formula & symmetry & theory & bulk over shear modulus & longitudinal sound speed [km/s] & transverse sound speed [km/s] & mean sound speed [km/s] & Debye temperature [K] & minimum lattice thermal conductivity [W/(m K)] \\
\hline
triclinic Pr$_{6}$RuBr$_{10}$ & P$\bar{1}$, no. 2 & r²SCAN+rVV10 & 1.88 & 2.53 & 1.41 & 1.57 & 144 & 0.28 \\
triclinic C$_{16}$H$_{18}$S$_{2}$ & P$\bar{1}$, no. 2 & r²SCAN+rVV10 & 2.08 & 3.80 & 2.06 & 2.29 & 326 & 1.0 \\